First-principles data

## Sr-doped ferroelectric HfO2 (Pca21, 6.25% cation substitution, 3.12% of O sites vacant for charge compensation) with dopants filling adjacent (001) cation planes one after another, stress-free, Hf30Sr2O62 cell, uniform polarization reversal with the polar and spacer layers swapping roles
HSE06 on r2SCAN+rVV10 geometries results
calculated energy gap (at the transition state): 5.5 eV

## polar orthorhombic (Pca2_1) HfO2, Y on 12.5% of cation sites, Ge on 6.25% of cation sites, compensating O vacancies on 3.12% of O sites, stress-free, one quasi-random Hf26Y4Ge2O62 cell
HSE06 results
remark: not checked against measurements
calculated energy gap (counting any defect levels): 5.4 eV

## polar orthorhombic (Pca21) HfO2 with Mg on 3.12% of the cation sites and Ta on 6.25% of the cation sites, stress-free, one quasi-random Hf29Ta2MgO64 cell
HSE06 results
remark: not checked against measurements
calculated energy gap (counting any defect levels): 5.4 eV

## polar orthorhombic (Pca21) HfO2 with Gd on 6.25% of the cation sites and compensating vacancies on 1.56% of the O sites, clamped to the polar phase's (111) plane at -2% biaxial strain, in its own lowest orientation, one quasi-random Hf30Gd2O63 cell
PBEsol results
remark: not checked against measurements; 4f levels left out
calculated energy gap (counting any defect levels): 3.4 eV

## La- and V-codoped o-HfO2 (Pca2₁), La at 6.25% and V at 6.25% of the cation sublattice, stress-free, one quasi-random Hf28La2V2O64 cell
HSE06 on r2SCAN+rVV10 geometries results
remark: not checked against measurements
calculated energy gap (counting any defect levels): 3.2 eV

## Y- and Ta-codoped o-HfO2 (Pca2₁), Y at 6.25% and Ta at 6.25% of the cation sublattice, clamped to the polar phase's (001) plane at -2% biaxial strain, in its own lowest orientation, one quasi-random Hf28Y2Ta2O64 cell
HSE06 on r2SCAN+rVV10 geometries results
remark: not checked against measurements
calculated energy gap (counting any defect levels): 5.4 eV

## polar Pca2₁ phase of ZrO2 with 6.25 cat.% Ca and compensating vacancies on 3.12% of O sites, (111) film at 0% biaxial strain, one quasi-random Zr30Ca2O62 cell, uniform polarization reversal with oxygen crossing the cation planes, through Pbcm
HSE06 on r2SCAN+rVV10 geometries results
remark: the polar phase is strongly distorted
calculated energy gap (at the transition state): 4.8 eV

## polar orthorhombic (Pca21) HfO2 with Y on 12.5% of the cation sites and Mo on 6.25% of the cation sites, stress-free, one quasi-random Hf26Y4Mo2O64 cell, uniform polarization reversal through the tetragonal structure
HSE06 on r2SCAN+rVV10 geometries results
calculated energy gap (at the transition state): 3.2 eV

## monolayer MgBr2 on monolayer GaSe (parallel, AbbA BcA stacking), sites lettered from the bottom, anions in capitals, strained to a common lattice
HSE06 on r2SCAN+rVV10 geometries results
remark: not checked against measurements
calculated energy gap: 2.8 eV

## P42/nmc-phase HfO2 whose cation sites are 12.5% Gd and whose O sites are 3.12% vacant, the vacancies compensating the dopant, clamped to the polar phase's (111) plane at +2% biaxial strain, in its own lowest orientation, one quasi-random Hf28Gd4O62 cell
r2SCAN+rVV10 results
remark: not checked against measurements; the tetragonal cell is distorted, and is tetragonal only on average; 4f levels left out
calculated energy gap (counting any defect levels): 4.7 eV

## polar orthorhombic (Pca21) ZrO2 with Al on 3.12% of the cation sites and V on 3.12% of the cation sites, stress-free, one quasi-random Zr30AlVO64 cell
HSE06 results
remark: not checked against measurements
calculated energy gap (counting any defect levels): 3.5 eV

## polar Pca2₁ phase of ZrO2 with 3.12 cat.% Be and compensating vacancies on 1.56% of O sites, clamped to the polar phase's (001) plane at 0% biaxial strain, in its own lowest orientation, one quasi-random Zr31BeO63 cell
LDA results
remark: not checked against measurements
calculated energy gap (counting any defect levels): 3.6 eV

## antipolar o-HfO2 (Pbca) with 6.25% La cation substitution compensated by 1.56% vacancies on the O sublattice, clamped to the polar phase's (111) plane at 0% biaxial strain, in its own lowest orientation, one quasi-random Hf30La2O63 cell
PBEsol results
remark: not checked against measurements
calculated energy gap (counting any defect levels): 3.6 eV

## anatase TiO2 with 1 Lu for Ti and 1 interstitial H in 16 formula units, lowest arrangement found, stress-free, space group Pm
DD-PBE0 on r2SCAN+rVV10 geometries results
remark: not checked against measurements; 4f levels left out
calculated energy gap: 3.6 eV